## cubic InAl3P4 (space group P-43m), potassium on the indium site, an ordered alloy
DD-RSH-CAM results
shortest K–P separation, defect charge +3: 3.03 Å
K dopant offset from the lattice site at q = +3: 0.95 Å
shortest K–P separation, defect charge +1: 2.84 Å
K dopant offset from the lattice site at q = +1: 0.60 Å
shortest K–P separation, defect charge 0: 2.80 Å
K dopant offset from the lattice site at q = 0: 0.57 Å

## tetragonal InAlP2 (space group P-4m2), potassium on the indium site
HSE06 results
shortest K–P separation, defect charge -2: 2.83 Å
K dopant offset from the lattice site at q = -2: 0.14 Å